First-principles data

Within HSE06 on r²SCAN geometries, rutile GeO2 (P42/mnm) with Ti on 4.17% of the Ge sites (1.5×10²¹ cm⁻³) (periodic array of neutral dopants, at the undoped r2SCAN lattice, no spin-orbit coupling) (remark: not checked against measurements) is found to have a v_doped/v_undoped (conduction band velocity, supercell folding corrected, at the filling level for one electron per dopant) of 0.95, an unfolded conduction-band spectral weight at the Fermi level expected for one electron per dopant of 94 %, a Ti character of the CB (at EF for 1 e⁻ per dopant) of 1.4 % and a wavefunction weight of the undoped conduction band on the replaced atom, at the nominal Fermi level for one electron per impurity atom of 2.4 %.
P63mc GaN containing 1.2×10²¹ cm⁻³ of Y_Ga substitutional defects (2.78% of Ga sites) (periodic charge-neutral doping, pristine r2SCAN lattice constants, SOC not included) was studied in HSE06 on r²SCAN geometries (remark: not checked against measurements), where its v_doped/v_undoped (conduction band velocity, supercell folding corrected, at the filling level for one electron per dopant) equals 0.99, its unfolded conduction-band spectral weight at the Fermi level expected for one electron per dopant equals 96 %, its Y character of the CB (at EF for 1 e⁻ per dopant) equals 1.2 % and its wavefunction weight of the undoped conduction band on the replaced atom, at the nominal Fermi level for one electron per impurity atom equals 1.0 %.